Calculated properties

AuV4C2S [No. 187]
functional: DFT-HSE06
theoretical electronic band gap: 0.00 eV